{"formula": "low-density a-InGaZnO4 model with ρ = 5.53 g·cm⁻³", "case": "O atom (neighbours Ga at 1.88 Å (which has 4 O), In at 2.01 Å (4 O), Zn at 2.05 Å (4 O)), pristine, quenched model 7, 1 eV broadening, energies calibrated against the measured ZnO peak", "xc": "r²SCAN with half a core hole", "remark": "such values missed their lab check; a learned potential made the glass", "onset of the O K-edge absorption (where the cross-section reaches 0.25 Mb) [eV]": 530.68, "centroid of the O K-edge absorption (over 528 to 548 eV) [eV]": 538.51, "peak energy of the O K-edge absorption (1st of 4 peaks) [eV]": 531.9, "peak energy of the O K-edge absorption (2nd of 4 peaks) [eV]": 535.3, "peak energy of the O K-edge absorption (3rd of 4 peaks) [eV]": 537.2, "peak energy of the O K-edge absorption (4th of 4 peaks) [eV]": 544.3}